Calculated properties

crystal	system	method	remark	net growth per cycle of molybdenum at a deposition temperature of 300 °C [atoms/nm²]	net growth per cycle of silicon at a deposition temperature of 300 °C [atoms/nm²]
AB-type thermal ALD of MoSi$_2$ on silicon-terminated hexagonal MoSi$_2$(10-11) (A = MoOCl$_4$, B = SiH$_2$I$_2$)	doses: 10 Pa for 2 s then 100 Pa for 10 s, with 5 s purges	a mean-field microkinetic model on r2SCAN+rVV10//rev-vdW-DF2 (worse than guessing on published processes)	this model missed its lab check; some by-products' volatility is assumed; saturation is unsure, as dense layers rebuild the surface; no growth of MoSi2, with solid SiO2 favoured; that may be false, as this functional puts deposition too far uphill; not yet steady	-0.023	-0.046